First-principles data

orthorhombic MnZn<sub>3</sub>SeTe<sub>3</sub> (Amm2, no. 38), at 4 GPa by PBEsol => largest spin moment on one atom 4.056 μB